DFT results

SrLa5Te8 (space group I-4, No. 82)
functional: r2SCAN+rVV10
electric field gradient Vzz at Sr: 2.63 ×10²¹ V/m²
Sr-site field-gradient asymmetry parameter: 0.00
magnitude of CQ(Sr): 19.4 MHz
frequency of the uppermost Sr NQR line: 3.23 MHz

Rb3Cu2F6 (space group I4/mmm, No. 139)
functional: r2SCAN+U
electric field gradient Vzz at Cu: -10.4 ×10²¹ V/m²
Cu-site field-gradient asymmetry parameter: 0.00
magnitude of CQ(Cu): 55.1 MHz
frequency of the uppermost Cu NQR line: 27.5 MHz

FeCoPt2 (space group I4/mmm, No. 139)
functional: r²SCAN
electric field gradient Vzz at Fe: -1.77 ×10²¹ V/m²
Fe-site field-gradient asymmetry parameter: 0.00
electric field gradient Vzz at Co: -4.33 ×10²¹ V/m²
Co-site field-gradient asymmetry parameter: 0.00
magnitude of CQ(Co): 44.0 MHz
frequency of the uppermost Co NQR line: 9.42 MHz

Ra2PtCmO6 (space group Fm-3m, No. 225)
functional: r²SCAN
electric field gradient Vzz at Ra: 0.00 ×10²¹ V/m²
electric field gradient Vzz at Pt: 0.00 ×10²¹ V/m²
electric field gradient Vzz at Cm: 0.00 ×10²¹ V/m²
electric field gradient Vzz at O: 10.7 ×10²¹ V/m²
O-site field-gradient asymmetry parameter: 0.00
magnitude of CQ(O): 6.60 MHz

Nb2Ru5GaSi2 (space group P4/mbm, No. 127)
functional: r²SCAN
electric field gradient Vzz at Nb: 8.63 ×10²¹ V/m²
Nb-site field-gradient asymmetry parameter: 0.49
magnitude of CQ(Nb): 66.7 MHz
frequency of the uppermost Nb NQR line: 10.9 MHz
electric field gradient Vzz at Ga: 2.85 ×10²¹ V/m²
Ga-site field-gradient asymmetry parameter: 0.00

BaPtV2O8 (space group P-3, No. 147)
functional: r²SCAN
electric field gradient Vzz at Ba: -4.18 ×10²¹ V/m²
Ba-site field-gradient asymmetry parameter: 0.00
magnitude of CQ(Ba): 23.8 MHz
frequency of the uppermost Ba NQR line: 11.9 MHz
electric field gradient Vzz at V: 1.01 ×10²¹ V/m²
V-site field-gradient asymmetry parameter: 0.00

Sc2Pd2Al3 (space group C2/m, No. 12)
functional: r²SCAN
electric field gradient Vzz at Sc: -2.01 ×10²¹ V/m²
Sc-site field-gradient asymmetry parameter: 0.54
magnitude of CQ(Sc): 10.7 MHz
frequency of the uppermost Sc NQR line: 2.22 MHz
electric field gradient Vzz at Pd: 4.28 ×10²¹ V/m²
Pd-site field-gradient asymmetry parameter: 0.90

CsRb2CuO2 (space group I4/mmm, No. 139)
functional: r2SCAN+rVV10
electric field gradient Vzz at O: 5.21 ×10²¹ V/m²
O-site field-gradient asymmetry parameter: 0.00
magnitude of CQ(O): 3.22 MHz
frequency of the uppermost O NQR line: 0.967 MHz

CeZnAsO (space group P4/nmm, No. 129)
functional: r²SCAN
electric field gradient Vzz at Zn: -0.81 ×10²¹ V/m²
Zn-site field-gradient asymmetry parameter: 0.19
magnitude of CQ(Zn): 2.40 MHz
frequency of the uppermost Zn NQR line: 0.715 MHz
electric field gradient Vzz at As: 0.24 ×10²¹ V/m²
As-site field-gradient asymmetry parameter: 0.68

InSn2Se4 (space group I-42d, No. 122)
functional: r2SCAN+rVV10
electric field gradient Vzz at Se: -16.5 ×10²¹ V/m²
Se-site field-gradient asymmetry parameter: 0.53

CuCo4InSe8 (space group F-43m, No. 216)
functional: r²SCAN
electric field gradient Vzz at Cu: 0.00 ×10²¹ V/m²
electric field gradient Vzz at Co: -2.22 ×10²¹ V/m²
Co-site field-gradient asymmetry parameter: 0.00
magnitude of CQ(Co): 22.5 MHz
frequency of the uppermost Co NQR line: 4.83 MHz
electric field gradient Vzz at In: 0.00 ×10²¹ V/m²

Tl3Mg2PaTe6 (space group C2/m)
functional: r2SCAN+rVV10
electric field gradient Vzz at Mg: -0.08 ×10²¹ V/m²
Mg-site field-gradient asymmetry parameter: 0.34
magnitude of CQ(Mg): 0.387 MHz
frequency of the uppermost Mg NQR line: 0.114 MHz
electric field gradient Vzz at Pa: -1.25 ×10²¹ V/m²
Pa-site field-gradient asymmetry parameter: 0.98

Cs2V2O5 (space group C2/m, No. 12)
functional: r2SCAN+U
electric field gradient Vzz at Cs: 9.03 ×10²¹ V/m²
Cs-site field-gradient asymmetry parameter: 0.63
magnitude of CQ(Cs): 0.749 MHz
frequency of the uppermost Cs NQR line: 0.154 MHz
electric field gradient Vzz at V: 8.67 ×10²¹ V/m²
V-site field-gradient asymmetry parameter: 0.62

La6PdAg5 (space group Cmmm, No. 65)
functional: r²SCAN
electric field gradient Vzz at Pd: 1.70 ×10²¹ V/m²
Pd-site field-gradient asymmetry parameter: 0.44
magnitude of CQ(Pd): 27.2 MHz
frequency of the uppermost Pd NQR line: 7.87 MHz

CsCd2F6 (space group P-31m, No. 162)
functional: r²SCAN
electric field gradient Vzz at Cs: -3.65 ×10²¹ V/m²
Cs-site field-gradient asymmetry parameter: 0.00
magnitude of CQ(Cs): 0.303 MHz
frequency of the uppermost Cs NQR line: 0.065 MHz
electric field gradient Vzz at Cd: 2.57 ×10²¹ V/m²
Cd-site field-gradient asymmetry parameter: 0.00

Pt2RhSb (space group P4/mmm, No. 123)
functional: r²SCAN
electric field gradient Vzz at Rh: -8.05 ×10²¹ V/m²
Rh-site field-gradient asymmetry parameter: 0.00
electric field gradient Vzz at Sb: 8.39 ×10²¹ V/m²
Sb-site field-gradient asymmetry parameter: 0.00
magnitude of CQ(Sb): 110 MHz
frequency of the uppermost Sb NQR line: 33.0 MHz

SmZnTl (space group P63/mmc)
functional: r²SCAN
electric field gradient Vzz at Zn: 5.70 ×10²¹ V/m²
Zn-site field-gradient asymmetry parameter: 0.00
magnitude of CQ(Zn): 16.8 MHz
frequency of the uppermost Zn NQR line: 5.04 MHz
electric field gradient Vzz at Tl: 12.5 ×10²¹ V/m²
Tl-site field-gradient asymmetry parameter: 0.00

LaCuCl4 (space group I41/amd, No. 141)
functional: r2SCAN+rVV10
electric field gradient Vzz at La: 6.24 ×10²¹ V/m²
La-site field-gradient asymmetry parameter: 0.00
magnitude of CQ(La): 31.1 MHz
frequency of the uppermost La NQR line: 6.66 MHz
electric field gradient Vzz at Cu: -1.17 ×10²¹ V/m²
Cu-site field-gradient asymmetry parameter: 0.00

tetrasulphur dinitride (S4N2) (space group P42nm, No. 102)
functional: r2SCAN+rVV10
electric field gradient Vzz at N: 5.58 ×10²¹ V/m²
N-site field-gradient asymmetry parameter: 0.62
magnitude of CQ(N): 2.76 MHz
frequency of the uppermost N NQR line: 2.49 MHz

AgNiTe2 (space group R-3m, No. 166)
functional: r²SCAN
electric field gradient Vzz at Te: 1.22 ×10²¹ V/m²
Te-site field-gradient asymmetry parameter: 0.00

TlSO2Br (space group Pmmn, No. 59)
functional: r2SCAN+rVV10
electric field gradient Vzz at Br: 9.68 ×10²¹ V/m²
Br-site field-gradient asymmetry parameter: 0.48
magnitude of CQ(Br): 72.3 MHz
frequency of the uppermost Br NQR line: 37.5 MHz
electric field gradient Vzz at O: -9.57 ×10²¹ V/m²
O-site field-gradient asymmetry parameter: 0.44

TlNiPuF6 (space group P-31c, No. 163)
functional: r2SCAN+U
electric field gradient Vzz at F: 4.83 ×10²¹ V/m²
F-site field-gradient asymmetry parameter: 0.57

MgNiIn4 (space group I4/mcm, No. 140)
functional: r²SCAN
electric field gradient Vzz at Mg: -1.72 ×10²¹ V/m²
Mg-site field-gradient asymmetry parameter: 0.00
magnitude of CQ(Mg): 8.30 MHz
frequency of the uppermost Mg NQR line: 2.49 MHz
electric field gradient Vzz at In: -6.41 ×10²¹ V/m²
In-site field-gradient asymmetry parameter: 0.90

norsethite barium magnesium carbonate (space group R-3c, No. 167)
functional: r²SCAN
electric field gradient Vzz at Ba: 2.75 ×10²¹ V/m²
Ba-site field-gradient asymmetry parameter: 0.00
magnitude of CQ(Ba): 15.7 MHz
frequency of the uppermost Ba NQR line: 7.83 MHz
electric field gradient Vzz at Mg: 0.163 ×10²¹ V/m²
Mg-site field-gradient asymmetry parameter: 0.00